First-principles data

vdW-DF-C09 predicts that GaInPAs (Pmm2) (uniaxially strained by -3.6% along [001], zero transverse strain) has a strain energy of 9.830 meV per atom and a uniaxial tensile stress (negative in compression) of -3.665 GPa.
r2SCAN+rVV10 predicts that CdSnGe2O6 (R3) (on the lattice of MgSnGe2O6) (remark: without LO-TO splitting) has a highest Γ-point phonon frequency of 723 1/cm.
HSE06 hybrid DFT gives OsRuFe2P8 (C2/m) (+1% uniaxial strain along [001]) a computed direct band gap of 1.528 eV, a strain energy of 2.007 meV per atom and a uniaxial tensile stress (negative in compression) of 4.764 GPa.
In the lab, PtFe (P4/mmm) shows a = 2.719, c = 3.722 Å (ordered PtFe, small tetragonal cell). In the lab, PtFe (tetraferroplatinum, P4/mmm) shows a density of 15.07 g/cm³. r2SCAN meta-GGA gives L10 PtFe a unit-cell parameter a of 2.730 Å, a cell length c of 3.730 Å, a density of 14.99 g cm⁻³ and an average distance from each atom to its closest neighbor of 2.684 Å.
GGA-PBEsol gives MgBeSe2 (I-42d) a formation enthalpy of -0.97 eV/atom.
PET-MAD-S 1.6 (machine-learned potential) predicts that TiWSiN (Pmm2) has a bulk modulus of 223 GPa.
r2SCAN-L predicts that 1T-PdSe2 (P-3m1) (at 5 GPa) has an electronic density of states near the Fermi level (within about 0.2 eV) of 0.410 states/eV per atom.
PET-OMat-S (machine-learned potential) gives Hg2CuBS4 (I-4) a C44 of 37.61 GPa, an isotropic Poisson ratio (VRH) of 0.331, a polycrystalline longitudinal sound velocity of 4.058 km s⁻¹, a polycrystalline transverse sound velocity of 2.041 km s⁻¹ and an elastic Debye temperature θD of 252.4 K.
r2SCAN meta-GGA predicts that InTl3Fr2Cl6 (Amm2) has a wavenumber of the lowest-lying optical phonon at the Brillouin zone centre (negative if imaginary) of -84.35 1/cm, a mean electronic dielectric constant ε∞ of 3.341 and a long-wavelength index of refraction (isotropic average) of 1.828.
HSE06 hybrid DFT predicts that Rb2ZnGeS4 (I-42m) (on the lattice of Rb2ZnGeSe4) has a computed bandgap of 3.51 eV.
WC predicts that SnTi3 (Pm-3m) (remark: doubtful) has a mean Fermi speed of 1.845 10⁵ m/s.
HSE06 hybrid DFT gives TiTaNbIr (F-43m) an electronic density of states near the Fermi level (within about 0.2 eV) of 0.662 states/eV per atom and a mean Fermi speed of 4.229 10⁵ m/s.